Within transition-state theory on r²SCAN+rVV10, one N2 molecule in amorphous SiO2 of ordinary density, built by bond switching (remark: this method missed its lab check on average over such films; the glass is a bond-switching model; uncertain by an order of magnitude or more; this model of silica is too open, and so too permeable; in some cells the top is approximate, as no saddle converged) is found to have a log10 of the permeability in mol/(m s Pa) (dilute gas, 25 °C, median over 5 cells) of -28.5, a log10 of the permeability in mol/(m s Pa) (dilute gas, 200 °C, median over 5 cells) of -23.6, a log10 of the permeability in mol/(m s Pa) (dilute gas, 400 °C, median over 5 cells) of -21.1 and a log10 of the permeability in mol/(m s Pa) (dilute gas, 900 °C, median over 5 cells) of -18.5.